Simulation summary

[PBEsol] CaSc₂Pd₂ (P4/mbm) (remark: doubtful): density of states within about 0.2 eV of the Fermi level = 0.786 states/eV per atom
[r2SCAN-L] Ba₂CaPt₇B₂ (C2/m), Ca_{Pt}× (13-fold site), pure-element reservoirs, 36-atom supercell (remark: doubtful: it includes the strain energy of another functional's geometry): formation energy = 1.94 eV
[r2SCAN+SOC] YIrGe (Pnma), (110) face, thickness t = 3.6 Å: density of states within about 0.2 eV of the Fermi level = 0.482 states/eV per atom
[SCAN+rVV10] Ga₄Al₃P₄As₃ (R3m), Pb_{Al} (site 3 of 3), site fraction 1/9: calculated widest gap near the Fermi level = 0.756 eV, calculated gap between filled and empty levels = 0.000 eV